## Na2TiTaAl4 in P4/mmm
r2SCAN results
net magnetic moment: 0.0 μB per atom

## YNaP2S6 in P-1
r2SCAN results
formation energy: -1.1 eV per atom

## CsHf11Bi3 in C2/m
r2SCAN+rVV10 results
theoretical band gap: 0.0 eV

## Sn2Cu5Mn in Amm2
r2SCAN results
volume: 15 Å³ per atom

## Ni3Th in Immm
r2SCAN+rVV10 results
formation energy: -0.3 eV per atom

## GdBO3 in R-3c
r2SCAN results
shear modulus: 52 GPa
Young's modulus: 139 GPa

## Pb2AlTi5 in P4/mmm
r2SCAN results
largest atomic moment: 0.75 μB
magnetisation: 0.00 T
size of the spin polarisation at Fermi level: 0.00 %
lead of parallel spins over the best other order: -10 meV per magnetic atom

## Y4Sb3O (001) in C2/m
r2SCAN results
remark: perhaps lowered by a distortion
surface energy: 0.4 J/m²